First-principles data

When AgPd<sub>2</sub>Mg<sub>3</sub>H<sub>3</sub> (space group Pmmm) is calculated with r2SCAN meta-GGA, the E<sub>f</sub> is -0.3 eV/atom.
When SnMgAcH (space group P3m1) is calculated with r2SCAN+rVV10, the E<sub>f</sub> is -0.7 eV/atom.
We ran r2SCAN meta-GGA on IrTc<sub>3</sub>Hf<sub>2</sub> (space group P6<sub>3</sub>/mmc) and found that its E<sub>f</sub> is -0.6 eV/atom.
We ran r2SCAN+rVV10 on PbTlCl<sub>3</sub> (space group Cmcm) and found that its E<sub>f</sub> is -1.3 eV/atom.
When CaSb<sub>2</sub>S<sub>3</sub>I<sub>2</sub> (space group C2/m) is calculated with r2SCAN+rVV10, the E<sub>f</sub> is -0.8 eV/atom.
When C49 TiGe<sub>2</sub> is calculated with r2SCAN meta-GGA, the E<sub>f</sub> is -0.4 eV/atom.
When Ba2Sb2P5Br (space group P21/m) is calculated with r2SCAN+rVV10, the E<sub>f</sub> is -0.8 eV/atom.
We ran r2SCAN meta-GGA on Os<sub>2</sub>WV<sub>2</sub>Si (space group Cmmm) and found that its E<sub>f</sub> is -0.3 eV/atom.
When Hg<sub>3</sub>I<sub>2</sub>Br (space group I4/mmm) is calculated with r2SCAN+rVV10, the E<sub>f</sub> is -0.4 eV/atom.
When Cd(OH)F (space group Pmn21) is calculated with r2SCAN meta-GGA, the E<sub>f</sub> is -1.7 eV/atom.
When TlCaSr (space group Pnma) is calculated with DFT (PBEsol), the E<sub>f</sub> is -0.4 eV/atom.
When Bi<sub>2</sub>YLi<sub>3</sub> (space group Pmn2<sub>1</sub>) is calculated with r2SCAN+rVV10, the E<sub>f</sub> is -0.8 eV/atom.
When BiMgSb<sub>2</sub> (space group P4/mmm) is calculated with r2SCAN+rVV10, the E<sub>f</sub> is 0.0 eV/atom.
When ThTeSe (space group Pnma) is calculated with r2SCAN+rVV10, the E<sub>f</sub> is -1.8 eV/atom.
When CuRhH<sub>2</sub> (space group P3m1) is calculated with r2SCAN meta-GGA, the E<sub>f</sub> is 0.0 eV/atom.
When Cr2B3 (space group Cmcm) is calculated with DFT (PBEsol), the E<sub>f</sub> is -0.5 eV/atom.
We ran r2SCAN meta-GGA on Sn<sub>2</sub>Hg<sub>3</sub>K<sub>2</sub>F<sub>12</sub> (space group C2/m) and found that its E<sub>f</sub> is -2.4 eV/atom.
We ran r2SCAN+rVV10 on beta-HgI<sub>2</sub>O<sub>6</sub> and found that its E<sub>f</sub> is -0.4 eV/atom.
We ran r2SCAN meta-GGA on NaSr2ReO6 (space group I4/m) and found that its E<sub>f</sub> is -2.5 eV/atom.
When ScCa<sub>2</sub>AsO<sub>6</sub> (space group C2/m) is calculated with r2SCAN meta-GGA, the E<sub>f</sub> is -2.9 eV/atom.
When CdBaS<sub>2</sub> (space group Cmc2<sub>1</sub>) is calculated with vdW-DF-cx, the E<sub>f</sub> is -1.4 eV/atom.
When Mg<sub>2</sub>Li<sub>2</sub>PN (space group R-3m) is calculated with r2SCAN+rVV10, the E<sub>f</sub> is -0.8 eV/atom.
When SnTh<sub>2</sub>ON (space group I-4m2) is calculated with DFT-LDA, the E<sub>f</sub> is -2.2 eV/atom.
When Ga<sub>2</sub>Tc<sub>3</sub>Zr (space group P-3m1) is calculated with r2SCAN meta-GGA, the E<sub>f</sub> is -0.2 eV/atom.